According to PBE, CoAuCu₂Zn₄ (#47) has a volume per atom of 13.6 A^3/atom.
At the PBEsol+D3(BJ) level, Al₄PAs₃ (#25) (-1.6% (001) biaxial strain) (remark: doubtful) shows a direction-averaged hole mass mh (harmonic mean) of 0.418 m₀.
At the r2SCAN level, Ir₂Si (#194) shows a formation enthalpy of -0.31 eV per atom.
According to WC, Na₆CS (#47) has a volume per atom of 26.7 A^3/atom.
At the PBEsol level, Si₅Ge₂Sn₃ (#8) (remark: doubtful: the k-mesh, or the interpolation on it, may be too coarse) shows a density of states within about 0.2 eV of the Fermi energy of 0.074 states/eV per atom.
According to r2SCAN, Li₃In₂CoO₆ (#12) has a theoretical density of 5.616 g/cm3, a mean nearest-neighbour distance of 2.019 Å, a lattice constant a of 5.280 Å, a unit-cell parameter b of 9.342 Å, a length of lattice vector c of 5.110 Å and a conventional unit cell angle β of 108.0 °.
At the PET-OMat-S (machine-learned potential) level, a sheet of GaS (remark: without LO-TO splitting) shows a maximum zone-center phonon frequency (no LO-TO splitting) of 344 cm⁻¹.
According to PBEsol, AgCu₂Au (#156) (+2.4% (10-10) biaxial strain) has a length of lattice vector c of 8.936 Å, a theoretical density of 12.21 g/cm3, a mean nearest-neighbour distance of 2.610 Å, a d_min(Ag–first shell) of 2.717 Å and a longest center-to-vertex distance in the Ag coordination polyhedron of 3.016 Å.
According to PBE, LuScO₃ (#156) has an effective mass of electrons of 1.04 m₀.
According to PET-MAD-S 1.6+D3(BJ) (machine-learned potential), CuBiSbCl (#156) has a formation enthalpy of -0.22 eV per atom.
At the PET-OMAD-S (machine-learned potential) level, Bi₄Sb (#139) (remark: without LO-TO splitting) shows a maximum zone-center phonon frequency (no LO-TO splitting) of 75 cm⁻¹.
At the HSE06@PBE level, pyrargyrite (Ag₃SbS₃) (-0.8% (0001) biaxial strain) shows a calculated Eg (direct) of 1.785 eV.